A (100) film of Hf2IrCo2 (about 10 Å thick (on the ordered crystal's own axes), with Fe for the outermost Co) was studied in HSEsol, where its density of states within about 0.2 eV of the Fermi level equals 0.378 states/eV per atom, its spin polarisation near the Fermi level equals 32.72 % and its largest spin moment on one atom equals 3.201 μB.

Within r²SCAN, neutral antisite indium on the silver sublattice in hexagonal AgIn (P6/mmm) (36-atom host supercell) is found to have a mean outward shift of the defect site's first shell of neighbours of 0.066 Å and a largest shift of a host atom of 0.124 Å.